crystal	space group	system	functional	remark	result	experiment
Mg2Bi	Amm2	(010) face, 5.3 Å film	PBEsol+D3	-	WF 3.3 eV	-
In6PAs5	Pm	-	PBE+D3(BJ)	doubtful: it includes the strain energy of another functional's geometry	E_f -0.2 eV per atom	-
SnS	Pnma	(110) surface, 5.6 Å film	DFT-PBEsol	-	computed E_gap 0.8 eV	bulk SnS (Pnma): band gap = 1.09 eV
TaTi4C5	R-3m	-	PET-MAD-S 1.6 (machine-learned potential)	-	compression modulus 242 GPa	-
monoclinic ZrO2	P21/c	(100) surface, 10.1 Å film	DFT (r2SCAN)	-	surface energy σ 1.7 J m-2	ZrO2 (monoclinic, P21/c): mean surface energy = 3.4 J/m² (surface enthalpy, anhydrous surface, averaged over facets, calorimetry on nanoparticles)
Ti2AuCu	P4mm	(110) face, 6.8 Å film	WC	-	average DOS within approximately ±0.2 eV of the Fermi level 1.022 states/eV per atom	-
Cd2HgSeTe2	P3m1	-	Stillinger-Weber (force field)	-	elastic stiffness constant C44 18.41 GPa; Hill-averaged Poisson ratio 0.306; polycrystalline longitudinal sound velocity 3.320 km/s; transverse elastic wave velocity in the polycrystal 1.755 km/s; elastic Debye temperature θD 184.6 K	-
LaO	Fm-3m	(110) face, 7.2 Å film	DFT-PBEsol	-	surface energy σ 1.5 J m-2	-
BeY3PS4	P-43m	phosphorus-site carbon (CP), 1 in 4	DFT-PBE	-	a-axis length 5.845 Å; ⟨dNN⟩ (dopant site, 10-fold coordination) 2.904 Å; lattice volume change on a per-atom basis -1.409 %	-
TaWMo2Se8	Pmm2	neutral vacant molybdenum site (VMo) (site 1 of 2), 24-atom cell	PBE+D3(BJ)	-	average outward movement of the atoms coordinating the defect site 0.022 Å; maximum host-atom displacement 0.087 Å	-
Ga5InP5As	P1	-	DFT (r2SCAN)	-	atomic volume 22 A^3/atom	-
TaMoSe4	C2/m	-	PBE+D3(BJ)	-	atomic volume 20 A^3/atom	-
ordered Mg0.5Zn0.5O	R3m	(11-20) face, 8.1 Å film	DFT-PBEsol	-	surface energy σ 1.2 J m-2	-
WSeS	C2/m	sulfur-site arsenic (AsS) (site 1 of 2), 1 in 8	PBE+D3(BJ)	-	a-axis length 25.34 Å; lattice parameter b 3.234 Å; cell parameter along the c axis 5.590 Å; ⟨dNN⟩ (dopant site, 3-fold coordination) 2.525 Å; lattice volume change on a per-atom basis -0.134 %	-
FeB-type TiSi	-	(001) face, 5.0 Å film	DFT-PBE	-	average DOS within approximately ±0.2 eV of the Fermi level 1.253 states/eV per atom	-
Ta4MnS8	P63/mmc	neutral vacant tantalum site (VTa) (site 2 of 2), 26-atom cell	WC	-	total spin magnetic moment of the cell 8.009 μB; max. atomic spin moment ms 3.819 μB	-
LaAu2	Imma	neutral H interstitial, 24-atom cell	DFT-PBE	-	average DOS within approximately ±0.4 eV of the Fermi level 0.691 states/eV per atom	-
GeSi3O8	Pmmm	-	AM05	-	atomic volume 8 A^3/atom	-
W6Mo	R-3	(11-20) face, 6.0 Å film	DFT-PBE	-	mean nearest-neighbour (NN) spacing 2.612 Å; distance between the top and bottom atomic planes of the slab 4.799 Å; closest atom–atom distance 2.577 Å	-
HfMoAs4	Cm	-	DFT-PBEsol	-	E_f -0.5 eV per atom	-
1T-CrTe2	P-3m1	sheet, 1 layer	revPBE	-	net spin moment 0.8 μ_B/atom	-
Bi4Sb2TeS8	-	ultrathin sheet	PET-OMAD-S (machine-learned potential)	-	mixing enthalpy ΔH_mix with respect to Bi4Sb2Te9 and Bi4Sb2S9 in the same 2D structure 29.20 meV atom⁻¹	-
CoAl6	Immm	(010) face, 9.4 Å film	DFT (r2SCAN)	-	WF 4.5 eV	-
RuCoAl2	R-3m	cobalt-site palladium (PdCo), 1 in 8	AM05	-	average DOS within approximately ±0.4 eV of the Fermi level 0.614 states/eV per atom	-
LiAgH3	R3c	(11-20) surface, 5.0 Å film	DFT-PBE	-	average DOS within approximately ±0.2 eV of the Fermi level 0.045 states/eV per atom	-
MgGe2Br6	P-3m1	neutral Br vacancy (site 2 of 3), 36-atom cell	DFT-PBE	doubtful: the moment doesn't fit the electron count, so bands are partly filled on this k-mesh	total spin magnetic moment of the cell 0.887 μB; max. atomic spin moment ms 0.121 μB	-
BiAs3Al4O12	R3m	-	DFT-PBE	-	E_f -2.0 eV per atom	-
simple cubic Ge	Pm-3m	(111) surface, 7.7 Å film	DFT-PBE	-	WF 4.5 eV	Ge (Fd-3m): work function = 4.8 eV (single crystal, (111) face, photoelectric)
Al4GeO8	C2/m	(001) face, 7.6 Å film	DFT (r2SCAN)	-	computed E_gap 2.2 eV	-
InGa3As2Sb2	P3m1	(11-20) surface, 8.6 Å film	DFT (r2SCAN)	-	mean nearest-neighbour (NN) spacing 2.518 Å; distance between the top and bottom atomic planes of the slab 7.657 Å; closest atom–atom distance 2.404 Å	-
α-quartz SiO2	-	(0001) face, 9.1 Å film	LAK	doubtful: it includes the strain energy of another functional's geometry	surface energy σ 2.6 J m-2	SiO2 (quartz, P3121): mean surface energy = 0.78 J/m² (powder)
2H-TaS2	-	-	DFT (LDA)	-	average DOS within approximately ±0.2 eV of the Fermi level 0.763 states/eV per atom	-